Task: estimate the RPBE on r²SCAN geometries result for the midpoint of 1/3[1-100] slip on (0001) in random hcp Ru0.833Ta0.167 (neglecting segregation) (remark: not checked against measurements).
Answer: GSFE 585 mJ/m²

Q: What does r2SCAN give for random fcc Al0.833Ag0.167 alloy sheared on (111) by half of 1/6[11-2] (neglecting segregation) (remark: not checked against measurements)?
A: The GSFE is 193 mJ/m².

Q: What does RPBE on r²SCAN geometries give for random fcc Cu0.25Pd0.75 alloy sheared on (111) by half of 1/6[11-2] (neglecting segregation) (remark: not checked against measurements)?
A: The GSFE is 181 mJ/m².

Q: What does r2SCAN give for random bcc W0.917Ti0.083 at a shear displacement of b/2 on the (110) plane (b = 1/2[1-11]) (neglecting segregation) (remark: not checked against measurements)?
A: The GSFE is 1951 mJ/m².

Task: estimate the r2SCAN result for random fcc Ir0.5Pt0.5 alloy sheared on (111) by half of 1/6[11-2] (neglecting segregation) (remark: not checked against measurements).
Answer: GSFE 419 mJ/m²

Task: estimate the RPBE on r²SCAN geometries result for the midpoint of the slip by 1/2[1-11] on (110) in a random bcc W0.75Ta0.25 alloy (without segregation) (remark: not checked against measurements).
Answer: GSFE 1651 mJ/m²

Task: estimate the r2SCAN result for random fcc Al0.917Ga0.083 alloy sheared on (111) by half of 1/6[11-2] (neglecting segregation) (remark: not checked against measurements).
Answer: GSFE 186 mJ/m²

Q: What does PBEsol on r²SCAN geometries give for the midpoint of 1/3[1-100] slip on (0001) in random hcp Ti0.833Al0.167 (neglecting segregation) (remark: not checked against measurements)?
A: The GSFE is 291 mJ/m².